compound  space group  case  method  remark  highest-frequency Γ mode without LO–TO splitting [cm^-1]
hexagonal AlNbTi  P6_3/mmc, no. 194  strained +3.6% in shear between [11-20] and [1-100]  DFT-PBEsol  without LO-TO splitting  361